DFT results

We ran r2SCAN on the hydrogen-containing 70° asymmetric GB with boundary planes (10 6̄ 4̄ 1) and (8 6̄ 2̄ 9̄) in hcp ruthenium (most stable arrangement found, 7.94 solute atoms per nm²) (remark: not checked against measurements; the solute changed the boundary's structure; a lower structure may exist) and found that its average segregation energy per solute atom (reference: most stable site in bulk Ru, negative if bound) is -0.36 eV.